Calculated properties

formula	system	method	remark	core-level Co 2p3/2 binding energy (from the Fermi level, calibrated to one measured line) [eV]
uncovered (0001) face of cobalt	surface Co atom (bonded to H and 9 Co; level with the adsorbate-free surface's top heavy atom; one of 2 alike) beside reacted B2H6 (split into B2H5 (on Co) and H (on Co)), θ = 1.19 nm⁻²	RPBE ΔSCF on r²SCAN+rVV10 geometries	its lab check passed, but had no case like this; its calibration, in a metal, may not carry over; other products may be lower; about the mean of a spin-split line	778.17